DFT results

compound; space group; case; method; result
gamma-Ca3P2O8; -; -; HSE06 hybrid DFT; calculated E_gap 7.5 eV
InAlSiO5; Pnma; -; r2SCAN meta-GGA; "modulus of rigidity 58 GPa; Young's modulus E 150 GPa"
Sn2Al6Zr6C9; R-3m; no spin; r2SCAN+rVV10; ΔEf -0.6 eV atom⁻¹
Cs2Sr2TiNb2O10; Fmm2; -; r2SCAN meta-GGA; ΔEf -3.0 eV atom⁻¹
Ta2Zn2NaF15; R-3c; -; HSE06 hybrid DFT; calculated E_gap 6.3 eV
Mg2P7Br; P-31m; -; HSE06 hybrid DFT; calculated smallest direct band-gap energy Eg,dir 3.13 eV
Ag3VO4; I-42m; -; r2SCAN meta-GGA; "D_calc 5.99 g/cm³; decomposition energy (negative if stable) 38 meV atom⁻¹"
Zn2Cu2Ni; I4/mmm; -; r2SCAN meta-GGA; "modulus of rigidity 55 GPa; Young's modulus E 146 GPa"
HfAl2BaO6; P-1; (001) surface plane; the study of adsorption in HSE06+D4 (starting from r2SCAN's structures); F adsorption energy (HSE06+D4) 2.35 eV
Rh2PtGe3; Pnma; (011) surface, slab: large; r2SCAN meta-GGA; H adsorption energy (r2SCAN) -0.34 eV
Ag4Hg4V3O16P; C2; -; r2SCAN meta-GGA; "D_calc 6.97 g/cm³; decomposition energy (negative if stable) 4 meV atom⁻¹; cohesive energy 4.16 eV atom⁻¹"
Al18AuPtBa5; P-1; -; r2SCAN meta-GGA; specific surface energy of the easiest face in its most favourable termination 0.73 J m-2
AlScHgSiO6; C2; -; r2SCAN meta-GGA; ΔEf -2.8 eV atom⁻¹
GaCl2; Pnna; -; HSE06 hybrid DFT; calculated E_gap 4.5 eV
InCu5Gd; R-3m; (11-20) surface plane; r2SCAN meta-GGA; surface energy 1.4 J m-2
W2OsN; P63/mmc; (10-11) surface; r2SCAN meta-GGA; WF 4.9 eV